DFT results

SrPdIn4 in P21/m by optB88-vdW → electronic density of states near the Fermi level (within about 0.4 eV) 0.412 states/eV per atom
Ba2AuIn3Al4 in P-4m2 by r2SCAN+D4 → electronic density of states near the Fermi level (within about 0.4 eV) 0.341 states/eV per atom
Ti2Pt2Pd in P4/mbm, Ir substituting for Pt, 1 in 12 by HSE06 → electronic density of states near the Fermi level (within about 0.4 eV) 0.344 states/eV per atom
TiAgAl5 in Cm by rev-vdW-DF2 → electronic density of states near the Fermi level (within about 0.4 eV) 0.488 states/eV per atom
Ti3MoC3 in Cmcm, S_C defect (site 2 of 2), on 1 of 12 sublattice sites by r2SCAN+SOC → electronic density of states near the Fermi level (within about 0.4 eV) 0.376 states/eV per atom
LaNi6Si4 in P-6m2, neutral H interstitial, 33-atom cell by optPBE-vdW → electronic density of states near the Fermi level (within about 0.4 eV) 0.551 states/eV per atom
Hf2Ti3Rh in R-3m, Hf_Rh^{0} defect, simulation box of 24 atoms by HSE03 → electronic density of states near the Fermi level (within about 0.4 eV) 0.990 states/eV per atom
Hf4Co2Ni2Si5Ge3 in Cm by r2SCAN → electronic density of states near the Fermi level (within about 0.4 eV) 0.354 states/eV per atom, mixing enthalpy with respect to Pm Hf2CoNiSi4 and Pm Hf2CoNiGe4 11.13 meV/atom
LaNi2In in P63/mmc, Y_La defect, on 1 of 8 sublattice sites by PBEsol → electronic density of states near the Fermi level (within about 0.4 eV) 0.673 states/eV per atom
CaZnF5 in C2/c by r2SCAN → electronic density of states near the Fermi level (within about 0.4 eV) 0.555 states/eV per atom
Ba3Mn2CoO9 in R3m, Va_Ba^{0} defect (site 2 of 3), simulation box of 30 atoms by r2SCAN → electronic density of states near the Fermi level (within about 0.4 eV) 0.266 states/eV per atom, spin polarization near E_F -73.49 %, net μ_spin per cell 4 Bohr magnetons, max. atomic spin moment m_s 2.541 Bohr magnetons
Heusler FeCo2Ge in Fm-3m by N12 → electronic density of states near the Fermi level (within about 0.4 eV) 1.284 states/eV per atom, spin polarization near E_F -68.86 %, max. atomic spin moment m_s 2.631 Bohr magnetons
V5W2Cr in I4/mmm by HSE06 → electronic density of states near the Fermi level (within about 0.4 eV) 0.875 states/eV per atom
Ti4Mo2Ge5 in C2/c, As substituting for Ge (next to 2 Ge, 4 Mo and 5 Ti), 1 in 20 by r2SCAN → electronic density of states near the Fermi level (within about 0.4 eV) 0.599 states/eV per atom
Pd2Au3CuSn6 in P-3m1 by r2SCAN → electronic density of states near the Fermi level (within about 0.4 eV) 0.354 states/eV per atom
Sr2PdZnAl6 in R-3, In substituting for Al, 1 in 24 by PBEsol → electronic density of states near the Fermi level (within about 0.4 eV) 0.299 states/eV per atom
Nb2AlSb3 in P-4m2, Al_Sb^{0} defect (8-fold site), simulation box of 24 atoms by r2SCAN+SOC → electronic density of states near the Fermi level (within about 0.4 eV) 0.329 states/eV per atom
Nb2CrB2 in P4/mbm by LDA → electronic density of states near the Fermi level (within about 0.4 eV) 0.355 states/eV per atom
Mn2Ni3Ge in R-3m, Ga_Ge defect, on 1 of 4 sublattice sites by rVV10 → electronic density of states near the Fermi level (within about 0.4 eV) 0.715 states/eV per atom, spin polarization near E_F -25.93 %, net μ_spin per cell 33.36 Bohr magnetons, max. atomic spin moment m_s 3.537 Bohr magnetons
ScAs in P63/mmc, Hf substituting for Sc, 1 in 16 by r2SCAN → electronic density of states near the Fermi level (within about 0.4 eV) 0.219 states/eV per atom
IrB3 in P-6m2, Va_B^{0} defect (4-fold site), simulation box of 72 atoms by HSE06 → electronic density of states near the Fermi level (within about 0.4 eV) 0.319 states/eV per atom
MgPtPdAg in Pmmm by HISS → electronic density of states near the Fermi level (within about 0.4 eV) 0.252 states/eV per atom
HfAgZn in P-62m, Va_Ag^{0} defect (next to 2 Ag, 6 Hf and 3 Zn), simulation box of 27 atoms by r2SCAN → electronic density of states near the Fermi level (within about 0.4 eV) 0.636 states/eV per atom
RhPtCu2 in Cm by r2SCAN → electronic density of states near the Fermi level (within about 0.4 eV) 0.934 states/eV per atom
LaC8 in P6/mmm by HSE12 → electronic density of states near the Fermi level (within about 0.4 eV) 0.138 states/eV per atom
Zr5Te6 in P-3m1 by HSE06 → electronic density of states near the Fermi level (within about 0.4 eV) 0.420 states/eV per atom
CoCu in R-3m, Au_Cu defect (next to 3 Co and 9 Cu), 6.25% Au doping by PBEsol → electronic density of states near the Fermi level (within about 0.4 eV) 0.733 states/eV per atom, spin polarization near E_F -49.77 %, net μ_spin per cell 25.92 Bohr magnetons, max. atomic spin moment m_s 1.694 Bohr magnetons
YMn2Ge2 in I4/mmm, Y_i^{0} defect, simulation box of 25 atoms by PBEsol → electronic density of states near the Fermi level (within about 0.4 eV) 0.656 states/eV per atom, spin polarization near E_F -20.49 %, net μ_spin per cell 16.84 Bohr magnetons, max. atomic spin moment m_s 1.763 Bohr magnetons
Ti4Ir7Ge6 in Im-3m by LDA (remark: doubtful: the average over energy may be far from the value at the Fermi level itself, and can even change the other way) → electronic density of states near the Fermi level (within about 0.4 eV) 0.759 states/eV per atom
Zr3AlS in Cmcm, neutral Al interstitial, 30-atom cell by PBEsol → electronic density of states near the Fermi level (within about 0.4 eV) 0.656 states/eV per atom
La3GeN in C2/m, neutral La vacancy (14-fold site), 30-atom cell by HSE06 → electronic density of states near the Fermi level (within about 0.4 eV) 0.560 states/eV per atom
Nb2AlC MAX phase, Mg_Al defect, on 1 of 8 sublattice sites by HSE06 → electronic density of states near the Fermi level (within about 0.4 eV) 0.303 states/eV per atom